* HfRh3B (space group Pm-3m): r²SCAN heat of formation -0.82 eV atom⁻¹
* S (sulfur) (space group Cmcm), at 1.5 GPa: HSE06+D3 effective mass of electrons 0.29 m_0
* OSe₄Sn₅ (space group C2/m), at 3 GPa: PBEsol mean atomic volume 22.8 Å³ per atom
* SSe₅Sn₆ (space group P-62m): PBEsol heat of formation -0.38 eV atom⁻¹